Computed values

Compound	Symmetry	Functional	Bulk modulus [GPa]	expt.
K2La5In2Te6	P-3m1	PBEsol	37	-
(COS)(CO2)7	R3	r2SCAN+rVV10	10	-
KNaMgSnSe4	C2/c	r2SCAN+rVV10	22	-
BiScSe3	Pnma	r2SCAN+rVV10	40	-
Y2Zr7N10	P63/mmc	r2SCAN	210	-
Lu7AgGe4O20	P-1	r2SCAN	94	-
Ag31Cu(SO4)8Te8	R3	r2SCAN	45	-
LaHfF7	P21/c	r2SCAN	38	-
cadmium orthosilicate (Cd2SiO4)	Fd-3m	r2SCAN+rVV10	181	Cd2SiO4 (thenardite structure, Fddd): bulk modulus 119.5 GPa (high-pressure structure refinement)
LiY4AlSi2	I4/mcm	r2SCAN	63	-
hafnium tungstate (HfW2O8)	C2/m	r2SCAN	22	HfW2O8 (α, P213): bulk modulus 69 GPa (298 K)
Zn2PdO4	P4122	r2SCAN	177	-
B2 MnNi	Pm-3m	r2SCAN	151	-
Li5Si2	R-3m	r2SCAN+rVV10	41	-
V3Ni13Zn2	Cmmm	r2SCAN	216	-
GaAlAs2O8	P-1	r2SCAN+rVV10	235	-